Calculated properties

According to r²SCAN, CaCuN (P4_2/mmc, #131) has an effective mass of electrons of 0.17 m_e.
According to BEEF-vdW, Ge5S2Se3 (I4/mmm, #139) has a theoretical band-gap energy of 0.28 eV.
According to PBEsol+D3, AlB2P2As (Imm2) (at 7.5 GPa) (remark: doubtful: the gap is so narrow that the bands may be crossed or inverted) has a theoretical band-gap energy of 0.07 eV.
At the optB88-vdW level, LaScGa2 (P4/mmm, #123) shows an E_f of -0.59 eV atom⁻¹.
According to PBEsol+D3(BJ), AuPS2 (Cm) (+1.6% uniaxial strain along [001]) has an E_strain of 0.714 meV per atom and a uniaxial stress (+ tensile, − compressive) of 0.749 GPa.
According to PET-OMAD-S (machine-learned potential), In4As3Bi (P-43m, #215) has a volume per atom of 30.5 Å³/atom.
According to HSE06+D3(BJ), ZrSe2I2 (C2/m, #12) ((001) plane strained biaxially by +2%, remaining dimensions unchanged) has a theoretical band-gap energy of 1.80 eV.
According to r²SCAN, TiCoS2 (P-31m) has an E_f of -1.09 eV atom⁻¹.
At the CAM-B3LYP level, Sc2Se2Te (Immm, #71) shows a theoretical smallest direct gap of 4.785 eV.
According to r²SCAN, Ni3Sn-type Ni3In (-2.4% uniaxial deformation along [1-100]) has a mean transverse normal strain of 0.810 %.
According to GGA-PBEsol, BiPO4 (I41/a) has a ρ_calc of 7.199 g cm⁻³, an average nearest-neighbor distance of 1.701 Å, a lattice parameter a of 4.906 Å, a c-axis lattice parameter of 11.65 Å and a ⟨dNN⟩ (P site, 4-fold coordination) of 1.557 Å. In experiments on BiPO4 (P21/m), the density is 6.323 g/cm³.
According to PET-OMAD-S (machine-learned potential), Cd3Sn3BiAs2Sb3 (Cm, #8) has an incompressibility of 40 GPa.